{"compound": "rhombohedral ordered In1.5Al0.5O3", "space_group": "R-3, no. 148", "system": "R3 configuration, 12% heteroatomic pairs", "method": "DFT (r2SCAN)", "remark": "doubtful: it includes the strain energy of another functional's geometry", "total energy minus that of the R3 configuration in which 50% of pairs are unlike [meV per atom]": 24.87}